DFT results

Q: What does HISS give for the (111) face of Ti₆Ga₂C [Fm3̄m] (t_film = 4.7 Å)?
A: The net magnetic moment μ is 1.12 μB/atom.

Task: estimate the mTASK result for a neutral S vacancy (next to 1 Hf and 2 Zr) in a sheet of HfZr2S3Se3 (27-atom cell) (remark: doubtful).
Answer: ionisation energy 4.35 eV

Task: estimate the r²SCAN result for the (010) surface of Zr2Mo3Ge4 [P21/c] (10.2 Å film).
Answer: DOS within ~0.2 eV of EF 0.572 states/eV per atom

Q: What does PBEsol+DMFT give for the (010) face of Ta₅Ru [Cmmm] (t_film = 6.8 Å)?
A: The maximum long-time d-shell magnetic moment in the paramagnetic phase is 0.112 Bohr magnetons, the largest instantaneous d-electron local moment is 1.525 Bohr magnetons and the quasiparticle mass renormalization is 1.032.